Crystal	Symmetry	Case	Functional	Remark	Result
ordered Ba$_{0.25}$Ca$_{1.75}$Hf$_3$O$_8$	Cm	-	r2SCAN	-	shear modulus 52 GPa; Young's modulus (Y) 136 GPa
BaIn2P2	P21/m	-	a search for surface states (r2SCAN+rVV10)	-	calculated extension of empty surface states into the gap from the conduction band edge 0.00 eV; calculated band gap narrowing due to occupied surface states 0.00 eV; calculated combined extension of occupied and unoccupied surface states into the gap 0.00 eV
AgSn$_2$As$_3$	Cc	(010) surface plane	RPBE	relaxed again to a volume 9% larger than its try's	RPBE adsorption energy of COOH -0.29 eV; RPBE adsorption energy of HCOO -0.73 eV; ΔE_COOH* − ΔE_HCOO* calculated with RPBE 0.449 eV
hexagonal VSi$_2$	-	(11$\bar{2}$1) surface plane	BEEF-vdW, on RPBE's structures	-	E$_{ads}$(H) from BEEF-vdW -0.09 eV; CH$_3$ adsorption energy (BEEF-vdW) 0.41 eV; BEEF-vdW adsorption energy of H relative to that of CH$_3$ -0.50 eV
SrZn$_7$O$_8$	P3m1	(11$\bar{2}$0) surface plane	the study of adsorption in HSE06+D4 (starting from r2SCAN's structures)	-	adsorption energy of hydrogen from HSE06 with the D4 dispersion correction 0.44 eV
Sc$_3$OsC$_4$	Immm	-	r2SCAN	-	formation energy -0.55 eV/atom
ordered In$_{0.75}$Ga$_{0.25}$Sb	P$\bar{4}$3m	-	r2SCAN+rVV10	-	bulk modulus K 48 GPa
Li$_3$Ga$_2$	R$\bar{3}$m	(01$\bar{1}$5) surface plane	r2SCAN	-	specific surface energy 0.82 J m-2